- Na2TiO3 (space group C2/c): the Bethe-Salpeter equation (on r2SCAN's bands) total oscillator strength f_tot of the first bright exciton 0.12 per nm³, E(S1) − E(T1) 76.4 meV, f_osc (first bright exciton, optimal polarization) 0.4 per nm³, Bethe-Salpeter binding energy Eb of the first singlet exciton 1.387 eV, E(first bright exciton) − E(S1) 109 meV, energy of the first non-dark singlet exciton relative to the lowest singlet 44 meV
- Sn(NH3)2Br2 (space group Fmm2): the Bethe-Salpeter equation (on r2SCAN's bands) total oscillator strength f_tot of the first bright exciton 0.47 per nm³, E(S1) − E(T1) 760.5 meV, f_osc (first bright exciton, optimal polarization) 1.4 per nm³, Bethe-Salpeter binding energy Eb of the first singlet exciton 0.618 eV, E(first bright exciton) − E(S1) 0.000 meV
- KMgHF2 (space group P-3m1): the Bethe-Salpeter equation (on r2SCAN's bands) total oscillator strength f_tot of the first bright exciton 8.99 per nm³, E(S1) − E(T1) 504.2 meV, f_osc (first bright exciton, optimal polarization) 13.5 per nm³, Bethe-Salpeter binding energy Eb of the first singlet exciton 1.604 eV, E(first bright exciton) − E(S1) 0.000 meV
- K2MgBr2Cl2 (space group I4/mmm): the Bethe-Salpeter equation (on r2SCAN's bands) total oscillator strength f_tot of the first bright exciton 4.03 per nm³, E(S1) − E(T1) 142.9 meV, f_osc (first bright exciton, optimal polarization) 6.0 per nm³, Bethe-Salpeter binding energy Eb of the first singlet exciton 0.842 eV, E(first bright exciton) − E(S1) 0.000 meV, energy of the first non-dark singlet exciton relative to the lowest singlet 0.000 meV
- SrHCl (space group P4/nmm): the Bethe-Salpeter equation (on r2SCAN's bands) total oscillator strength f_tot of the first bright exciton 0.87 per nm³, E(S1) − E(T1) 441.0 meV, Bethe-Salpeter binding energy Eb of the first singlet exciton 0.559 eV, E(first bright exciton) − E(S1) 0.000 meV
- AgC5N6H3 (space group P21/c): the Bethe-Salpeter equation (on r2SCAN's bands) total oscillator strength f_tot of the first bright exciton 0.17 per nm³, E(S1) − E(T1) 352.7 meV, f_osc (first bright exciton, optimal polarization) 0.5 per nm³, Bethe-Salpeter binding energy Eb of the first singlet exciton 1.124 eV, E(first bright exciton) − E(S1) 50 meV, energy of the first non-dark singlet exciton relative to the lowest singlet 0.000 meV
- HAsO2 (space group Pna21): the Bethe-Salpeter equation (on r2SCAN's bands) total oscillator strength f_tot of the first bright exciton 2.83 per nm³, E(S1) − E(T1) 818.7 meV, f_osc (first bright exciton, optimal polarization) 8.5 per nm³, Bethe-Salpeter binding energy Eb of the first singlet exciton 1.064 eV, E(first bright exciton) − E(S1) 0.000 meV, energy of the first non-dark singlet exciton relative to the lowest singlet 0.000 meV
- Sr2Ca4N3Cl3 (space group P-3m1): the Bethe-Salpeter equation (on r2SCAN's bands) total oscillator strength f_tot of the first bright exciton 0.64 per nm³, E(S1) − E(T1) 37.4 meV, f_osc (first bright exciton, optimal polarization) 1.0 per nm³, Bethe-Salpeter binding energy Eb of the first singlet exciton 0.587 eV, energy of the first bright exciton relative to the lowest singlet 38 meV, energy of the first non-dark singlet exciton relative to the lowest singlet 38 meV